Computed values

Compound	System	Method	Lowest optical phonon at the zone centre (negative if imaginary) [cm⁻¹]
fluorite-type AuIn<sub>2</sub>	uniaxial [111] strain of +1.6%	HISS	112.7